Computed values

PrNHCl in Pnma by rev-vdW-DF2 => ρ 5.04 g/cm³, energy relative to competing phases 23 meV per atom
SrSc$_{2}$Se$_{4}$ in Fd$\bar{3}$m by DFT (r2SCAN) => ΔE$_{f}$ -2.0 eV per atom
Ba$_{8}$In$_{8}$O$_{19}$ in Cm by Boltzmann equation in r2SCAN => fraction of the phonon thermal conductivity carried by interband tunneling at room temperature (r2SCAN BTE) 25.68 %, κ$_{L}$,max/κ$_{L}$,min (r2SCAN, 300 K) 1.28, lattice thermal conductivity along the least conductive direction at room temperature (r2SCAN) 1.70 W m⁻¹ K⁻¹, mean relative phonon linewidth at room temperature (r2SCAN) 4.1 %, lattice thermal conductivity (κ$_{xx}$ + κ$_{yy}$ + κ$_{zz}$)/3 at room temperature (r2SCAN, BTE) 1.91 W m⁻¹ K⁻¹
Li2TiO3 in C2/m by hybrid DFT (HSE06) => ΔE$_{f}$ -2.8 eV per atom; vs experimental value: Li2TiO3 (C2/c): formation enthalpy -1670.7 kJ/mol (298.15 K)
K$_{2}$La$_{2}$O(BO$_{3}$)$_{2}$ in P2$_{1}$/c by hybrid DFT (HSE06) => calculated minimum direct band gap 5.89 eV
Ag$_{2}$GaBSe$_{4}$ in I$\bar{4}$, gap: HSE06, wavelength: 193, period: 100, width: 30, height: 150 by an index that was given by hand (remark: with an index that was given by hand) => extinction ratio of the wire grid at 193 nm 28.3 dB, WGP transmission T (λ = 193 nm) 27 %, film n at 193 nm 2.14, 193 nm k value of the film 1.75
Hf$_{4}$PdC$_{3}$ in R$\bar{3}$m, compare: mixture by DFT (LDA) => volume in the local-density approximation 13.49 Å³ per atom, LDA formation energy -0.907 eV per atom
triclinic CaGe$_{2}$O$_{5}$ by DFT (r2SCAN) => modulus of rigidity 65 GPa, modulus of elasticity 167 GPa
CaIn10O16 in R3m by hybrid DFT (HSE06) => calculated band-gap energy 2.3 eV
DyScS$_{3}$ in Pnma by DFT (r2SCAN) => ρ 4.76 g/cm³, energy relative to competing phases 2 meV per atom
zinc manganite in I4$_{1}$/amd, start: r²SCAN by G0W0@r2SCAN => E$_{g}$ (G0W0/r2SCAN) 2.43 eV, minimum direct quasiparticle gap within a single spin channel (G_0W_0, r²SCAN starting point) 2.53 eV, spin splitting of the conduction band edge (r2SCAN+G0W0) 0.00 eV, spin splitting ΔE$_{VBM}$ (G₀W₀/r²SCAN) 0.00 eV; vs experimental value: band gap 1.7 eV (spinel, p-type)
rhombohedral lead metaniobate in R3m, (01$\bar{1}$1) slab by DFT (r2SCAN) => surface energy 0.8 J/m^2